Computed values

reaction Ru(chd)* → Ru* + chd* on Ru(0001) precovered with 1.9 C6H6 per nm², 1.59 nm² cell, chd: 1,3-cyclohexadiene by optB88-vdW//rev-vdW-DF2 (remark: this method puts whole depositions too far uphill) => reaction energy with each species adsorbed separately 0.58 eV